Simulation summary

Formula & Symmetry & Functional & Result \\
\hline
KAgPuBr6 & P-31c & r²SCAN+rVV10 & first-neighbor distance r(Pu–Br) 2.77 Å; first-neighbor distance r(Ag–Br) 2.85 Å; first-neighbor distance r(K–Br) 3.20 Å \\
HfCoGa2 & I4mm & r²SCAN & first-neighbor distance r(Co–Ga) 2.41 Å; first-neighbor distance r(Hf–Co) 2.64 Å; first-neighbor distance r(Hf–Ga) 2.77 Å \\
KHoIn2I6 & R3 & r²SCAN+rVV10 & first-neighbor distance r(Ho–I) 2.99 Å; first-neighbor distance r(K–I) 3.38 Å; first-neighbor distance r(In–I) 3.43 Å \\
ThIr & Cmcm & r²SCAN & first-neighbor distance r(Th–Ir) 2.90 Å \\
CrNi2Cu & P4/mmm & r²SCAN & first-neighbor distance r(Ni–Cu) 2.49 Å; first-neighbor distance r(Cr–Ni) 2.52 Å \\
Na2AgCdCl5 & Cmc2_1 & r²SCAN+rVV10 & first-neighbor distance r(Ag–Cl) 2.49 Å; first-neighbor distance r(Cd–Cl) 2.51 Å; first-neighbor distance r(Na–Cl) 2.74 Å \\
CsNaSiH6 & P312 & r²SCAN & first-neighbor distance r(Si–H) 1.60 Å; first-neighbor distance r(Na–H) 2.22 Å; first-neighbor distance r(Cs–H) 2.91 Å \\
SrPd6As4 & P-6m2 & r²SCAN & first-neighbor distance r(Pd–As) 2.49 Å; first-neighbor distance r(Sr–As) 3.15 Å \\
chromium sesquisulfide & R-3c & r²SCAN & first-neighbor distance r(Cr–S) 2.39 Å \\
Rh4Zn & I4/m & r²SCAN & first-neighbor distance r(Rh–Zn) 2.66 Å \\
Hf3RhSi3 & Cmcm & r²SCAN & first-neighbor distance r(Rh–Si) 2.37 Å; nearest-neighbour spacing d(Si–Si) 2.39 Å; first-neighbor distance r(Hf–Si) 2.71 Å \\
Li2CuW2O8 & P-1 & r²SCAN+U & first-neighbor distance r(W–O) 1.78 Å; first-neighbor distance r(Cu–O) 1.92 Å; first-neighbor distance r(Li–O) 1.99 Å \\
BiTeSe & C2/m & r²SCAN+rVV10 & first-neighbor distance r(Bi–Se) 2.70 Å; nearest-neighbour spacing d(Te–Te) 2.83 Å \\
Ba4CaSe5 & R-3m & r²SCAN+rVV10 & first-neighbor distance r(Ca–Se) 3.07 Å; first-neighbor distance r(Ba–Se) 3.28 Å \\
NbVB4 & Immm & r²SCAN & nearest-neighbour spacing d(B–B) 1.76 Å; first-neighbor distance r(Nb–B) 2.37 Å; first-neighbor distance r(V–B) 2.37 Å \\
LaFeZr2N4 & Cmcm & r²SCAN & first-neighbor distance r(Fe–N) 1.94 Å; first-neighbor distance r(Zr–N) 2.14 Å; first-neighbor distance r(La–N) 2.50 Å \\
CaIrIn & Pnma & r²SCAN & first-neighbor distance r(Ir–In) 2.72 Å; first-neighbor distance r(Ca–Ir) 3.07 Å \\
CsCl-type cesium bromide & - & r²SCAN+rVV10 & first-neighbor distance r(Cs–Br) 3.69 Å \\
La2Ir4InGe3 & P-4m2 & r²SCAN & first-neighbor distance r(Ir–Ge) 2.44 Å; first-neighbor distance r(Ir–In) 2.64 Å; first-neighbor distance r(La–Ir) 3.23 Å \\
hambergite (Be2(BO3)(OH)) & - & r²SCAN & first-neighbor distance r(H–O) 0.97 Å; first-neighbor distance r(B–O) 1.37 Å; first-neighbor distance r(Be–O) 1.61 Å \\
monoclinic Cr5Te8 & - & r²SCAN+rVV10 & first-neighbor distance r(Cr–Te) 2.67 Å \\
Mg2FeRh5B2 & P4/mbm & r²SCAN & first-neighbor distance r(Rh–B) 2.14 Å; first-neighbor distance r(Fe–Rh) 2.56 Å; first-neighbor distance r(Mg–B) 2.61 Å \\
CePu4O10 & I4/mmm & r²SCAN+U & first-neighbor distance r(Pu–O) 2.34 Å; first-neighbor distance r(Ce–O) 2.35 Å \\
RbMnThS3 & Cmcm & r²SCAN+rVV10 & first-neighbor distance r(Mn–S) 2.38 Å; first-neighbor distance r(Th–S) 2.79 Å; first-neighbor distance r(Rb–S) 3.34 Å \\
KCr(CO3)(PO4) & P2_1 & r²SCAN+U & first-neighbor distance r(C–O) 1.22 Å; first-neighbor distance r(P–O) 1.52 Å; first-neighbor distance r(Cr–O) 1.86 Å; first-neighbor distance r(K–O) 2.77 Å \\
La2Pd4AgGe3 & P-4m2 & r²SCAN & first-neighbor distance r(Pd–Ge) 2.44 Å; first-neighbor distance r(Pd–Ag) 2.62 Å; first-neighbor distance r(La–Pd) 3.30 Å \\
Ag6Te2Se & C2/c & r²SCAN+rVV10 & first-neighbor distance r(Ag–Se) 2.61 Å; first-neighbor distance r(Ag–Te) 2.77 Å; nearest-neighbour spacing d(Ag–Ag) 2.79 Å \\
CuNi2Se3 & P2_1/m & r²SCAN+rVV10 & first-neighbor distance r(Ni–Se) 2.27 Å; first-neighbor distance r(Cu–Se) 2.36 Å \\
Li3Tl3CdI8 & R-3m & r²SCAN+rVV10 & first-neighbor distance r(Li–I) 3.00 Å; first-neighbor distance r(Cd–I) 3.02 Å; first-neighbor distance r(Tl–I) 3.45 Å \\
La4ReBr5 & C2/m & r²SCAN+rVV10 & first-neighbor distance r(La–Re) 2.63 Å; first-neighbor distance r(La–Br) 3.04 Å \\
La2Pt4AuSn3 & P-4m2 & r²SCAN & first-neighbor distance r(Pt–Sn) 2.57 Å; first-neighbor distance r(Pt–Au) 2.71 Å; first-neighbor distance r(La–Pt) 3.41 Å \\
Sc11Si10 & I4/mmm & r²SCAN & nearest-neighbour spacing d(Si–Si) 2.39 Å; first-neighbor distance r(Sc–Si) 2.62 Å \\